Computed values

- Cu4AuPd3 (Pmm2, no. 25): PET-OMat-S (machine-learned potential) lowest ω_opt(Γ) (< 0 if imaginary) 60.99 cm⁻¹